Simulation summary

| Compound | System | Functional | Remark | Activation barrier (largest rise from a minimum to a saddle) [eV] |
|---|---|---|---|---|
| α-cristobalite SiO2(101) with single silanols (one OH per surface Si) at 4.9 per nm² | reaction O-H* + O-Hf(NEtMe)3* → (O)2Hf(NEtMe)2* + HNEtMe (later ligand exchange; following O-H* + Hf(NEtMe)4 → O-Hf(NEtMe)3* + HNEtMe; the grafted Hf is bonded to one O and one OH of the surface), surface cell area 1.63 nm² | RPBE//r²SCAN+rVV10 | r2SCAN+rVV10 missed its lab check on barriers | 0.08 |